Calculated properties

arsenopyrite (FeAsS), (100) surface plane, 15.6 Å thick layer / DFT (LDA) (remark: doubtful) / specific surface energy: 1.4 J/m²
hexagonal Tl3Cl2I(11-20) in #187, 4.6 Å thick layer / MACE-MPA-0 (machine-learned potential) / specific surface energy: 0.1 J/m²
orthorhombic Hg2K(100) in #74, 10.2 Å thick layer / SevenNet-0 (machine-learned potential) / specific surface energy: 0.1 J/m²
tetragonal ordered Al0.4Ga0.6P(100) in #119, 7.8 Å thick layer / DFT (PBE) / specific surface energy: 0.8 J/m²
α-W(111), 16.4 Å thick layer / EAM (force field) / specific surface energy: 3.3 J/m²; vs experimental value: W (Im-3m): mean surface energy = 2.9 J/m²
α-GeTe in R3m, (11-20) surface, 4.2 Å film / PET-MAD-S 1.6 (machine-learned potential) / specific surface energy: 0.2 J/m²
trigonal ordered Hg0.5Zn0.5Se(11-20) in #156, 8.5 Å thick layer / PET-OMat-S (machine-learned potential) / specific surface energy: 0.1 J/m²
cubic CdO(110) in #225, 8.3 Å thick layer / PET-OMAD-S (machine-learned potential) / specific surface energy: 1.3 J/m²; vs experimental value: CdO (Fm-3m): mean surface energy = 0.5 J/m² (rough surface enthalpy from heat of dissolution of powder, heat of solution calorimetry)
monoclinic SnHfO4(010) in #11, 3.5 Å thick layer / PET-OMAD-S+D3(BJ) (machine-learned potential) / specific surface energy: 1.4 J/m²
β-BeO(110), 8.2 Å thick layer / DFT (r2SCAN) (remark: doubtful: the cell's symmetry or starting geometry may have kept it from a lower structure) / specific surface energy: 3.9 J/m²
half-Heusler FeTaSb(110), 6.2 Å thick layer / DFT (r2SCAN) / specific surface energy: 2.2 J/m²
Mg2CdZnO4 in P4mm, (110) surface, 4.4 Å film / MACE-MPA-0 (machine-learned potential) / specific surface energy: 0.6 J/m²
B20 NiSi in P213, (001) surface, 11.3 Å film / DFT (r2SCAN) (remark: doubtful: it includes the strain energy of another functional's geometry) / specific surface energy: 1.0 J/m²
tetragonal CuNiCoMo(100) in #119, 5.4 Å thick layer / DFT (PBE) / specific surface energy: 2.4 J/m²
rock-salt BiSc(110), 12.6 Å thick layer / PET-OMAD-S (machine-learned potential) / specific surface energy: 1.0 J/m²
trigonal AlGa2As3(11-20) in #156, 10.0 Å thick layer / optB86b-vdW (remark: doubtful: it includes the strain energy of another functional's geometry) / specific surface energy: 0.8 J/m²
SrRu2As2 in I4/mmm, (100) surface, 6.2 Å film / DFT (PBEsol) / specific surface energy: 1.6 J/m²
hexagonal Al2ScP3(11-20) in #187, 3.6 Å thick layer / PET-OMAD-S (machine-learned potential) / specific surface energy: 0.7 J/m²
orthorhombic AgLi2Sb(100) in #63, 12.1 Å thick layer / PET-OMat-S (machine-learned potential) / specific surface energy: 0.4 J/m²
CuPt in P4/mmm, (110) surface, 7.8 Å film / MEAM (force field) / specific surface energy: 2.0 J/m²
LuIn3 in Pm-3m, (111) surface, 5.2 Å film / SCAN (remark: doubtful: it includes the strain energy of another functional's geometry) / specific surface energy: 0.8 J/m²
cubic AgOsYLu(110) in #216, 7.2 Å thick layer / PET-MAD-S 1.6 (machine-learned potential) / specific surface energy: 1.4 J/m²
α-quartz GeO2(0001), 5.6 Å thick layer / rigid-ion Morse (force field) / specific surface energy: 2.3 J/m²
orthorhombic NiPtV(100) in #44, 6.6 Å thick layer / DFT (PBEsol) / specific surface energy: 2.8 J/m²